| compound | space group | system | functional | result | measured |
|---|---|---|---|---|---|
| glaserite-type K3YV2O8 | - | Cl(O) (2-fold site), x_Cl = 12.5% | r2SCAN meta-GGA | cell length a 5.937 Å; lattice parameter c 8.179 Å; avg. dopant–NN distance 2.245 Å; lattice volume change on a per-atom basis 9.218 % | - |
| Ag3Ga2AlSe6 | I-4 | Cd substituting for Ga (site 2 of 3), 1 in 4 | r2SCAN meta-GGA | cell length a 6.009 Å; lattice parameter c 33.52 Å; doped-site bond distance d_avg, averaged over the 4 nearest neighbours 2.631 Å; lattice volume change on a per-atom basis 1.727 % | - |
| ZrTiN2 | P4mm, tetragonal | C(N) (site 1 of 8), x_C = 12.5% | r2SCAN meta-GGA | cell length a 3.157 Å; lattice parameter c 17.72 Å; doped-site bond distance d_avg, averaged over the 6 nearest neighbours 2.248 Å; lattice volume change on a per-atom basis 0.992 % | - |
| InGa3PAs3 | P1, triclinic | - | r2SCAN meta-GGA | cell length a 4.037 Å; lattice parameter b 7.013 Å; lattice parameter c 7.022 Å | - |
| Hf2TiCrN4 | I-4m2 | W substituting for Cr, 1 in 4 | r2SCAN meta-GGA | cell length a 4.421 Å; lattice parameter c 8.727 Å; doped-site bond distance d_avg, averaged over the 6 nearest neighbours 2.240 Å; lattice volume change on a per-atom basis 0.286 % | - |
| MgAg2SnTe4 | I-4 | Ga substituting for Sn, 1 in 5 | r2SCAN meta-GGA | cell length a 6.462 Å; lattice parameter c 12.72 Å; doped-site bond distance d_avg, averaged over the 4 nearest neighbours 2.640 Å; lattice volume change on a per-atom basis -1.324 % | - |
| In6NP5 | Pmm2 | Ge substituting for In (site 4 of 4), 1 in 12 | r2SCAN meta-GGA | cell length a 4.051 Å; lattice parameter b 12.27 Å; lattice parameter c 5.675 Å; doped-site bond distance d_avg, averaged over the 4 nearest neighbours 2.371 Å; lattice volume change on a per-atom basis -1.198 % | - |
| In5P2As3 | C2, monoclinic | Te(P), on 1 of 6 sublattice sites | r2SCAN meta-GGA | cell length a 13.62 Å; lattice parameter b 6.097 Å; lattice parameter c 9.637 Å; doped-site bond distance d_avg, averaged over the 4 nearest neighbours 2.890 Å; lattice volume change on a per-atom basis 3.419 % | - |
| La3CrAlS7 | P6_3, hexagonal | - | r2SCAN meta-GGA | cell length a 10.25 Å; lattice parameter c 6.042 Å | - |
| Sc3Cu2Al7 | C2/m, monoclinic | Sn(Al) (6-fold site), on 1 of 21 sublattice sites | r2SCAN meta-GGA | cell length a 9.216 Å; lattice parameter b 5.321 Å; lattice parameter c 8.850 Å; doped-site bond distance d_avg, averaged over the 6 nearest neighbours 2.764 Å; lattice volume change on a per-atom basis 1.210 % | - |
| Ge15SbSi32 | P3m1, trigonal | - | r2SCAN meta-GGA | cell length a 7.788 Å; lattice parameter c 19.38 Å | - |
| Mn2AuC | R-3m | - | DFT (PBEsol) | cell length a 2.880 Å; lattice parameter c 19.38 Å; ρ_calc 11.42 g/cm3; average nearest-neighbor distance 2.154 Å; shortest nearest-neighbor distance 1.951 Å | - |
| Ag6Al5 | Cm, monoclinic | Ge(Al) (next to 4 Ag and 8 Al), on 1 of 15 sublattice sites | r2SCAN meta-GGA | cell length a 14.77 Å; lattice parameter b 2.950 Å; lattice parameter c 8.364 Å; doped-site bond distance d_avg, averaged over the 12 nearest neighbours 2.870 Å; lattice volume change on a per-atom basis 0.420 % | - |
| SiO2 (silica) | P6_322, hexagonal | Re(Si), x_Re = 25% | r2SCAN meta-GGA | cell length a 5.088 Å; lattice parameter c 9.182 Å; doped-site bond distance d_avg, averaged over the 4 nearest neighbours 1.895 Å; lattice volume change on a per-atom basis 9.425 % | - |
| AuAsTe | P-1, triclinic | - | DFT (PBEsol) | cell length a 4.085 Å; lattice parameter b 5.918 Å; lattice parameter c 6.653 Å | - |
| Ba5Mg4In4 | P-1, triclinic | - | r2SCAN meta-GGA | cell length a 5.091 Å; lattice parameter b 9.831 Å; lattice parameter c 9.831 Å | - |
| Bi2Sb2STe5 | Cm | - | r2SCAN+D3(BJ) | cell length a 7.406 Å; lattice parameter b 4.276 Å; lattice parameter c 20.45 Å | - |
| Zr2Pt3Se10 | P-3m1, trigonal | - | r2SCAN+D3(BJ) | cell length a 3.738 Å; lattice parameter c 28.34 Å | - |
| ZrCuGa | Pnma, orthorhombic | Mn(Cu), on 1 of 8 sublattice sites | r2SCAN meta-GGA | cell length a 6.526 Å; lattice parameter b 4.160 Å; lattice parameter c 7.280 Å; doped-site bond distance d_avg, averaged over the 10 nearest neighbours 2.784 Å; lattice volume change on a per-atom basis 0.739 % | - |
| MoAl4 | Cm, monoclinic | Cd(Mo) (10-fold site), on 1 of 6 sublattice sites | r2SCAN meta-GGA | cell length a 5.268 Å; lattice parameter b 17.89 Å; lattice parameter c 5.124 Å; doped-site bond distance d_avg, averaged over the 10 nearest neighbours 2.823 Å; lattice volume change on a per-atom basis 0.666 % | - |
| InGaNSb | Pmn2_1, orthorhombic | - | r2SCAN meta-GGA | cell length a 3.878 Å; lattice parameter b 6.824 Å; lattice parameter c 6.413 Å; ρ_calc 6.269 g/cm3; average nearest-neighbor distance 2.178 Å; shortest nearest-neighbor distance 1.934 Å | - |
| Ti5Ge3 | P6_3/mcm, hexagonal | Sr(Ti) (15-fold site), on 1 of 20 sublattice sites | r2SCAN meta-GGA | cell length a 7.598 Å; lattice parameter c 5.277 Å; doped-site bond distance d_avg, averaged over the 15 nearest neighbours 3.177 Å; lattice volume change on a per-atom basis 3.526 % | - |
| Hg3Zn2Te5 | Imm2, orthorhombic | - | HSE06 hybrid DFT | cell length a 4.516 Å; lattice parameter b 22.57 Å; lattice parameter c 6.405 Å; ρ_calc 6.971 g/cm3; average nearest-neighbor distance 2.719 Å; shortest nearest-neighbor distance 2.664 Å | - |
| LaIrCoO6 | P312 | - | r2SCAN meta-GGA | cell length a 5.048 Å; lattice parameter c 5.193 Å; ρ_calc 7.044 g/cm3; average nearest-neighbor distance 1.950 Å; shortest nearest-neighbor distance 1.884 Å | - |
| Ti2Pd2InSb | Fdd2 | Ge substituting for In, 1 in 4 | r2SCAN meta-GGA | cell length a 8.676 Å; lattice parameter b 8.679 Å; lattice parameter c 12.33 Å; doped-site bond distance d_avg, averaged over the 10 nearest neighbours 2.856 Å; lattice volume change on a per-atom basis -1.382 % | - |
| AgNi2AsO6 | R3 | Zn substituting for Ag, 1 in 4 | r2SCAN meta-GGA | cell length a 4.970 Å; lattice parameter c 14.17 Å; doped-site bond distance d_avg, averaged over the 6 nearest neighbours 2.224 Å; lattice volume change on a per-atom basis -1.548 % | - |
| SrCaMnO4 | I4mm, tetragonal | - | r2SCAN meta-GGA | cell length a 3.734 Å; lattice parameter c 12.17 Å | - |
| Sb2Se2S | Cm, monoclinic | - | HSE06+D3 | cell length a 6.863 Å; lattice parameter b 3.962 Å; lattice parameter c 9.917 Å; ρ_calc 5.488 g/cm3; average nearest-neighbor distance 2.762 Å; average distance between S and its 3 nearest neighbours 2.662 Å | - |
| Pb5Se2Te3 | Fmmm, orthorhombic | Au(Pb) (next to 5 Se and 1 Te), on 1 of 15 sublattice sites | r2SCAN meta-GGA | cell length a 6.447 Å; lattice parameter b 6.402 Å; lattice parameter c 31.65 Å; doped-site bond distance d_avg, averaged over the 6 nearest neighbours 3.088 Å; lattice volume change on a per-atom basis -0.467 % | - |
| HgF2 (mercuric fluoride) | Fm-3m, cubic | - | HSE06 hybrid DFT | cell length a 5.565 Å; ρ_calc 9.193 g/cm3; average nearest-neighbor distance 2.410 Å; shortest nearest-neighbor distance 2.410 Å | a = 5.55 Å (fluorite type (C1)) |
| cubic barium stannate | - | Ti(Ba), on 1 of 7 sublattice sites | r2SCAN meta-GGA | cell length a 4.150 Å; lattice volume change on a per-atom basis 1.365 % | - |
| Ba3NiSb2O9 | P-3m1, trigonal | - | r2SCAN meta-GGA | cell length a 5.759 Å; lattice parameter c 7.089 Å | - |